low-density amorphous InGaZnO4 (4.75 g/cm³), Ga atom (bonded to 4 O; 3.56 Å from the defect) at interstitial H (charge +1; as a hydroxyl; nearest metals Ga at 2.4 Å, In at 2.7 Å, Zn at 2.9 Å, In at 2.9 Å and Zn at 3.2 Å)
functional: HSE06 on r2SCAN geometries
remark: such values missed their lab check; a learned potential made the glass
⁷¹Ga NMR quadrupolar coupling parameter C_Q: 15.1 MHz